{"formula": "Al2RhBr8", "sg": "C2/m", "xc": "r2SCAN+rVV10", "number of electrons in occupied 3p states per Al atom": 1.6, "number of electrons in occupied 4d states per Rh atom": 8.0, "Rh 4d-band center vs. VBM (occupied states) [eV]": -1.66, "number of electrons in occupied 4p states per Br atom": 5.3, "Br 4p-band center vs. VBM (occupied states) [eV]": -2.92}
{"formula": "AgSeS2O8", "sg": "C2/m", "xc": "r2SCAN+rVV10", "number of electrons in occupied 4d states per Ag atom": 9.9, "Ag 4d-band center vs. VBM (occupied states) [eV]": -0.98, "number of electrons in occupied 4p states per Se atom": 2.5, "Se 4p-band center vs. VBM (occupied states) [eV]": -4.89, "number of electrons in occupied 3p states per S atom": 1.2, "S 3p-band center vs. VBM (occupied states) [eV]": -7.03}